Computed values

BiSeO2 (space group Pc) | r2SCAN+rVV10 | crystal density: 7.33 g/cm³ | ΔE vs. competing phases: 20 meV per atom | cohesive energy Ec: 3.79 eV atom⁻¹
CdTlAs (space group R3̄m) | r2SCAN meta-GGA | crystal density: 7.77 g/cm³ | ΔE vs. competing phases: -3 meV per atom | cohesive energy Ec: 2.14 eV atom⁻¹ | Fermi-level density of states: 0.11 per eV per atom
Cu₂MoO₃ (space group P2₁/m) | r2SCAN meta-GGA | crystal density: 5.79 g/cm³ | ΔE vs. competing phases: 43 meV per atom | cohesive energy Ec: 5.00 eV atom⁻¹ | Fermi-level density of states: 0.17 per eV per atom
V3Tc2MnRu2 (space group Fmmm) | r2SCAN+rVV10 | crystal density: 9.42 g/cm³ | cohesive energy Ec: 5.96 eV atom⁻¹ | Fermi-level density of states: 0.505 per eV per atom
W₂₆S₅₃ (space group Pm) | r2SCAN+D4 | crystal density: 7.31 g/cm³ | ΔE vs. competing phases: 25 meV per atom
Gd3O4 (space group P-3m1) | r2SCAN meta-GGA | crystal density: 8.30 g/cm³ | ΔE vs. competing phases: 37 meV per atom | cohesive energy Ec: 6.85 eV atom⁻¹ | Fermi-level density of states: 0.03 per eV per atom
MgOs₂O₆ (space group Pbcn) | r2SCAN meta-GGA | crystal density: 8.50 g/cm³ | ΔE vs. competing phases: 90 meV per atom | cohesive energy Ec: 5.38 eV atom⁻¹
Bi₂IrTe₅ (space group P1̄) | r2SCAN+rVV10 | crystal density: 8.06 g/cm³ | ΔE vs. competing phases: 54 meV per atom | cohesive energy Ec: 3.39 eV atom⁻¹ | Fermi-level density of states: 0.20 per eV per atom
Sc₄TiMn₂Ni (space group R3̄m) | r2SCAN meta-GGA | crystal density: 4.42 g/cm³ | ΔE vs. competing phases: 19 meV per atom | cohesive energy Ec: 4.15 eV atom⁻¹ | Fermi-level density of states: 0.88 per eV per atom
Na₂In₃Bi₃ (space group P3m1) | DFT (PBEsol) | crystal density: 6.59 g/cm³ | ΔE vs. competing phases: 49 meV per atom | Fermi-level density of states: 0.13 per eV per atom
Fe₄VSe₅ (space group P2₁/m) | r2SCAN+rVV10 | crystal density: 5.47 g/cm³ | ΔE vs. competing phases: 39 meV per atom | cohesive energy Ec: 4.30 eV atom⁻¹
Ta₂NO₇ (space group P1̄) | r2SCAN+rVV10 | crystal density: 6.54 g/cm³ | ΔE vs. competing phases: 36 meV per atom | cohesive energy Ec: 6.37 eV atom⁻¹
Ti₃NbAs₅ (space group R3m) | r2SCAN+rVV10 | crystal density: 6.16 g/cm³ | ΔE vs. competing phases: 101 meV per atom | cohesive energy Ec: 4.92 eV atom⁻¹ | Fermi-level density of states: 0.57 per eV per atom
Ba₃SrTi₂Re₂O₁₂ (space group Pn3̄m) | r2SCAN meta-GGA | crystal density: 7.54 g/cm³ | ΔE vs. competing phases: 19 meV per atom | cohesive energy Ec: 6.20 eV atom⁻¹
Cu₂₃BeAl₈ (space group Fm3̄m) | r2SCAN meta-GGA | crystal density: 7.30 g/cm³ | cohesive energy Ec: 4.00 eV atom⁻¹ | Fermi-level density of states: 0.24 per eV per atom
Sr₂CoRh (space group R3m) | r2SCAN meta-GGA | crystal density: 4.54 g/cm³ | ΔE vs. competing phases: 49 meV per atom | cohesive energy Ec: 3.54 eV atom⁻¹ | Fermi-level density of states: 0.68 per eV per atom
GeS₃ (space group P3̄m1) | r2SCAN+rVV10 | crystal density: 3.24 g/cm³ | ΔE vs. competing phases: 148 meV per atom | cohesive energy Ec: 3.47 eV atom⁻¹ | Fermi-level density of states: 0.16 per eV per atom [measured: GeS3 (amorphous): density 2.5 g/cm³]
Sr₃Ge₂O₇ (space group I4/mmm) | r2SCAN meta-GGA | crystal density: 5.93 g/cm³ | ΔE vs. competing phases: 76 meV per atom | cohesive energy Ec: 5.33 eV atom⁻¹
Ti6IrCu (space group C2/m) | r2SCAN meta-GGA | crystal density: 7.14 g/cm³ | ΔE vs. competing phases: 45 meV per atom | cohesive energy Ec: 5.20 eV atom⁻¹ | Fermi-level density of states: 0.88 per eV per atom
BaCoInO₄ (space group P2₁2₁2₁) | r2SCAN+U | crystal density: 6.10 g/cm³ | ΔE vs. competing phases: 104 meV per atom
Cu₂Cr₃TeS₄ (space group P6/mmm) | r2SCAN meta-GGA | crystal density: 3.74 g/cm³ | ΔE vs. competing phases: 239 meV per atom | cohesive energy Ec: 3.74 eV atom⁻¹ | Fermi-level density of states: 0.13 per eV per atom
BaPd3Si5 (space group P21/m) | r2SCAN meta-GGA | crystal density: 5.69 g/cm³ | ΔE vs. competing phases: 42 meV per atom | cohesive energy Ec: 4.69 eV atom⁻¹ | Fermi-level density of states: 0.24 per eV per atom
GaTiSbO₆ (space group Fdd2) | r2SCAN+rVV10 | crystal density: 5.84 g/cm³ | ΔE vs. competing phases: -3 meV per atom | cohesive energy Ec: 5.47 eV atom⁻¹
Ca₃RhBi₃ (space group C2/m) | r2SCAN meta-GGA | crystal density: 6.46 g/cm³ | ΔE vs. competing phases: 73 meV per atom | cohesive energy Ec: 3.41 eV atom⁻¹ | Fermi-level density of states: 0.49 per eV per atom